- rhombohedral RhIrNiAl in R3m, no. 160: SevenNet-l3i5 (machine-learned potential) ΔE<sub>f</sub> -0.33 eV atom⁻¹